crystal & space group & theory & bulk modulus [GPa] \\
\hline
trigonal Pr9In3N2 & P-3m1 & r2SCAN meta-GGA & 58 \\
cubic dysprosium monophosphide (DyP) & Fm-3m & GGA-PBEsol & 94 \\